DFT results

formula & space group & case & method & remark & result \\
\hline
isolated Ag(ads) on biaxially strained Ta(110) (ε = −1.5%, compressive) & - & - & r2SCAN+rVV10 & not checked against measurements & ΔE$_{hop}$, easy direction 0.273 eV \\
reaction PH* → H* + P* on Mo/Si-terminated tetragonal MoSi$_{2}$(110) & - & - & r2SCAN+rVV10//rev-vdW-DF2 & the same calculation in rev-vdW-DF2 missed its lab check; the saddle is mainly another motion than the bond's breaking & activation energy (E$_{a}$) relative to the adsorbed reactant state 0.21 eV \\
the reaction SiF3N(CH3)2* → N(CH3)2* + SiF3* on Si/Ti-terminated C54-TiSi2(131) (axes a < b < c) & - & - & rev-vdW-DF2 & this method missed its lab check; DFT didn't follow the whole path & activation energy (E$_{a}$) relative to the adsorbed reactant state 0.25 eV; transition-state energy referenced to the vapour-phase reactant -0.84 eV \\
tetragonal MgF$_{2}$ & - & vanadium on the magnesium site & r2SCAN with HSE06 band edges & less sure for a partly filled d or f shell; an unsure finite-size correction; the host's gap may be too narrow; this method missed its lab check & (2+/+) charge transition level above the VBM 2.23 eV; (2+/+) charge transition level below the CBM 7.24 eV \\
α-quartz SiO2 & P3221 & Ge on Si's site next to Hf on Si's site, charge -1, spin 1/2, about C1 symmetry, nucleus: O with 1 Si at 1.59 Å and 1 Ge at 1.81 Å, 1.81 Å from the atom with the most spin & DFT-HSE06 & a lower, rearranged state exists & isotropic hyperfine parameter a for ¹⁷O -52.2 MHz; A$_{dip}$(¹⁷O) (A∥ = A$_{iso}$ + 2A_dip) -7.13 MHz; ¹⁷O quadrupole coupling constant -5.35 MHz; nuclear quadrupole coupling asymmetry η 0.46; site spin magnetisation (Voronoi-cell integration) 0.045 electrons; s contribution to the site's PAW-sphere spin magnetisation 0.006 electrons \\
ordered Mg$_{0.125}$Zn$_{0.875}$Se & F$\bar{4}$3m, no. 216 & Ca$_{\mathrm{Mg}}$ defect, an ordered alloy & DD-RSH-CAM & - & closest calcium–selenium distance, charge state +2 2.76 Å; off-center displacement of Ca (charge state +2) 1.94 Å; closest calcium–selenium distance, charge state 0 2.71 Å; off-center displacement of Ca (charge state 0) 0.02 Å \\
layered hexagonal (held flat) GaN with Mg on 4.17% of the cation sites and Sn on 4.17% of the cation sites & - & stress-free, one quasi-random Ga44Mg2Sn2N48 cell & r2SCAN+rVV10 & - & ECN(Ga) 3.5; average first-shell bond length of Ga 1.940 Å; ECN(Mg) 4.1; average first-shell bond length of Mg 2.076 Å; ECN(Sn) 4.5; average first-shell bond length of Sn 2.079 Å \\
wurtzite GaN with Gd on 33.3% of the cation sites & - & (0001) film at +1% biaxial strain, one quasi-random Ga32Gd16N48 cell, uniform polarization reversal through the layered hexagonal structure & DFT (LDA) & not checked against measurements & switching barrier E$_{b}$ 309.6 meV per formula unit; energy difference between the reversed and initial states at fixed dopant positions 0.2 meV per formula unit \\
θ-Al$_{2}$O$_{3}$ & - & iron interstitial migration, path: the lowest for long-range travel along one line, charge +3 & DFT-HSE06 & a rival form or path lies close; the supercell may bias an open shell's anisotropy; not checked against measurements & lowest principal value of the elastic dipole difference, saddle point minus orientation-averaged ground state (positive = expansive) -6.9 eV; ΔP$_{2}$ (ΔP$_{1}$ ≤ ΔP$_{2}$ ≤ ΔP$_{3}$), principal values of the saddle-point elastic dipole minus the orientation-averaged ground-state dipole, positive = expansive -1.6 eV; max. principal value of the migration dipole tensor, transition state minus orientational average of the ground state (> 0 for expansion) 3.1 eV \\
aq. Cl$_{2}$ oxidation of SiH$_{2}$(GeH$_{3}$)-GeH$_{3}$ (Si-Ge bond, SiGe cluster model) & - & 3 further explicit waters, etchant at 1 mol/L, one-step oxidation & ωB97M-V/C-PCM//B3LYP-D4 & this method missed its lab check; ωB97M-V's barriers for Ge and SiGe are far above those from measured etch rates & maximum Gibbs energy rise from the reactants or any minimum to a later transition state at 25 °C 131.5 kJ mol⁻¹; log10 of the Eyring rate constant per bond (s⁻¹) at 25 °C and 1 M etchant -10.2 \\
bare AlN(10$\bar{1}$0) & - & band of the Al-N stretch of N bonded to Al and two C (mixed with the symmetric N-C stretch of CH3 bonded to N; one mode per cell) at the reacting site after the step SiMe3(NMe2) → SiMe3* + NMe2*, 0.9 nm² cell & DFT-PBEsol & the product may have lower forms & mean internuclear distance r of the bonds taking part in the stretch 1.835 Å \\
a Ga dangling bond (backed by three N) with added O near the interface of Si3N4 on the polar faces of Al0.25Ga0.75N & - & 0.6 Å into the Al0.25Ga0.75N from interface 1, the metal face, (0001), of Al0.25Ga0.75N against Si3N4 & DFT-r2SCAN & one site in one model; the defect moves or rebonds away from this site; the site was built around H, so may be tight; a lower structure may be missing; the passivant also bonds to other atoms; not checked against measurements & energy released on binding a free O atom, with the defect in charge state -1 both before and after 7.36 eV; energy gain on capture of a neutral O atom from vacuum (Fermi level at the Al$_{0.25}$Ga$_{0.75}$N conduction-band minimum, positive if exothermic) 7.36 eV \\